DFT results

Crystal	Symmetry	System	Theory	Result
(11-20)-oriented InGa3N2As2 surface	R3m	9.1 Å thick	DFT-LDA	calculated band gap Eg 0.2 eV
Al5In3Sb4As4	Cm	-	r²SCAN	calculated band gap Eg 0.4 eV
(100)-oriented Fe5Co4Ge surface	C2/m	23.0 Å thick	GGA-PBEsol	surface energy 3.1 J/m2
BaCaAg2Te2F2	P4mm	-	r²SCAN	average volume per atom 23 Å³/atom
Sc6GeAs2Te3	P-1	Ge(Sc)[0] defect (next to 3 As and 3 Te), 36-atom host supercell	HSE	mean density of states in a window of roughly ±0.4 eV centred on EF 0.287 states/eV per atom
VSe2H	R3m	nanosheet, layer number N = 1	r²SCAN	electron affinity (EA) 4.3 eV
LaYInGa	P4mm	v(Y)[0] defect, 32-atom host supercell	r²SCAN	mean radial displacement of the defect's first coordination shell (positive outward) -0.146 Å; max. displacement of host atoms 0.797 Å
RuNiAl2	P4/mmm	-	r²SCAN	mean density of states in a window of roughly ±0.4 eV centred on EF 0.249 states/eV per atom